First-principles data

PBEsol+DMFT gives a (110) slab of MoMnFeAl (#216) (4.1 Å film) a largest lasting magnetic moment of any d shell in the paramagnetic regime of 2.246 μ_B and a max. d-shell μ_inst of 2.820 μ_B.
PBEsol+DMFT predicts that Ca3Mn6SI17 (#8) has a largest lasting magnetic moment of any d shell in the paramagnetic regime of 4.865 μ_B and a max. d-shell μ_inst of 4.878 μ_B.